First-principles data

| compound | space group | case | theory | result |
|---|---|---|---|---|
| IrCo6Pt | P-6m2 | - | r2SCAN | density of states within about 0.4 eV of the Fermi energy 0.770 states/eV per atom; spin polarization near the Fermi level -56.46 %; highest spin moment of any atom 2.017 μ_B |
| Mg5NiRh5P | C2/m | close pair | PBEsol | density of states within about 0.4 eV of the Fermi energy 0.331 states/eV per atom; pair interaction energy (negative = attractive) 0.095 eV |
| SnAu3Ag2 | C2 | - | PBEsol | density of states within about 0.4 eV of the Fermi energy 0.292 states/eV per atom; enthalpy of mixing ΔH_mix from the C2/m end members Ag5Sn and Au5Sn -34.72 meV per atom |
| AuTi6As2 | P31m | neutral Ti_As defect, 27 atoms per supercell | r²SCAN+SOC | density of states within about 0.4 eV of the Fermi energy 0.881 states/eV per atom |